Simulation summary

gallium monoarsenide by HSE06 hybrid DFT => theoretical band gap 1.26 eV [experiment: band gap = 1.42 eV (cubic, direct)]
LaRu3Pb2 (space group No. 191) by r2SCAN meta-GGA => theoretical band gap 0.00 eV